{"compound": "tetragonal Sn3N4", "space_group": "I4_1/amd", "system": "Sb(Sn) (4-fold site), 1/12 substitution", "method": "PBE", "unit-cell parameter a [Å]": 6.494, "unit-cell parameter c [Å]": 9.165, "doped-site bond distance d_avg, averaged over the 4 nearest neighbours [Å]": 2.140, "change in average atomic volume [%]": 1.253}
{"compound": "monoclinic IrPtSi2", "space_group": "P2_1/m", "method": "PW91", "electronic DOS in a window of about ±0.4 eV centered on the Fermi energy [states/eV per atom]": 0.162}
{"compound": "monoclinic Ga2Te2Se", "space_group": "Cc", "method": "MACE-MPA-0 (machine-learned potential)", "V/N [Å3/atom]": 31.1}
{"compound": "Ge-III", "system": "(001) facet, slab thickness 7.0 Å, H-passivated", "method": "PBE", "IP [eV]": 5.17}
{"compound": "orthorhombic Cd2ZnS3", "space_group": "F222", "method": "LDA", "V/N [Å3/atom]": 22.0}
{"compound": "TiAl3O6", "space_group": "R3", "system": "neutral Al vacancy (site 1 of 3), 40-atom cell, from the pure elements", "method": "SevenNet-0 (machine-learned potential)", "ΔE_f [eV]": 0.43}
{"compound": "orthorhombic ordered Ta0.5Nb0.5WS4", "space_group": "Pmm2", "method": "PBE+D3(BJ)", "electronic DOS in a window of about ±0.4 eV centered on the Fermi energy [states/eV per atom]": 0.415}
{"compound": "cubic Ge3N4", "space_group": "I-43d", "method": "PBEsol", "maximum zone-centre phonon frequency ω_max of the modelled cell [cm^-1]": 833.8}